First-principles data

With HSE03, we obtain for InO$_2$V (space group #166) a density of states within about 0.2 eV of the Fermi level of 0.043 states/eV per atom, a spin polarisation near the Fermi level of -21.17 % and a largest spin moment on one atom of 1.669 μB.
When OSr (Fm-3m) is measured, the static permittivity is 13.1 (rocksalt). With r2SCAN, we obtain for rock-salt OSr a static dielectric constant of 16.9.
With PET-OMAD-S (machine-learned potential), we obtain for YNbN2 (space group P63/mmc) a formation energy of -1.67 eV/atom.
With MACE-MPA-0 (machine-learned potential), we obtain for CuScY (space group #129) a formation energy of -0.16 eV/atom.